HSE06 at r2SCAN's lattice run on aluminum nitride (AlN), Ca–B complex (CaAl–BAl), C1-symmetric defect with net charge +1 finished: smallest bond length r(B–N) at the defect centre = 1.442 Å